First-principles data

Within PBEsol, wurtzite-type AlN with beryllium substituted on 12.5% and silicon on 12.5% of the cation sites (stress-free, one quasi-random Al36Be6Si6N48 cell) (remark: not checked against measurements) is found to have an a-axis length of 3.061 angstrom and a c-axis lattice constant of 4.907 angstrom.